| Formula | Space group | Theory | Remark | Mean density of states in a window of roughly ±0.2 eV centred on E_F [states/eV per atom] | Spin polarization near the Fermi level [%] | Largest local magnetic moment (spin contribution) [μ_B] |
|---|---|---|---|---|---|---|
| UIn | P4/mmm | DFT-HSE06 | doubtful: it relaxed to a cell whose proportions differ from the given one's by over 8% | 0.846 | 31.30 | 2.671 |